Compound, System, Method, Remark, Energy of the final state relative to the neutral passivated site alone and a hole at the valence edge of Si0.75Ge0.25 [eV]
a Si dangling bond (backed by two Si and one O) near the interface of SiO2 on Si0.75Ge0.25(001) strained to Si, "0.7 Å into the Si0.75Ge0.25 from interface 2, total charge +1, reaction: Si-F → bare Si + F in a nearby bond", HISS, one path at one site in one model; not checked against measurements, 1.64